Q: What does r2SCAN+rVV10//rev-vdW-DF2 give for the reaction HCOOH* → CHOH* + O* on Ru(0001) precovered with 1.3 PhEt per nm² (1.59 nm² cell, PhEt: ethylbenzene) (remark: not checked against measurements; an adsorbed state may be short-lived)?
A: The reaction energy with each species adsorbed separately is -0.65 eV.

Q: What does optB88-vdW//rev-vdW-DF2 give for the reaction Mo((CH3)3CN)2Cl* + AlH3Cl* → MoH((CH3)3CN)2Cl* + AlH2Cl* on Mo(110) (remark: this method puts whole depositions too far uphill; a bond is so stretched that an adsorbate may be little more than its pieces; a ligand is bound by another atom than usual)?
A: The reaction energy with each species adsorbed separately is -0.86 eV.